Formula; Space group; Case; Functional; Calculated band gap [eV]
ordered Sc0.25Ga0.25Al0.5N; No. 6; ε_biax = -1.5% in the (100) plane; DD-RSH-CAM; 4.96
ordered Sc0.5Al0.5N; No. 156; -1.5% axial strain in the [11-20] direction; rev-vdW-DF2; 3.06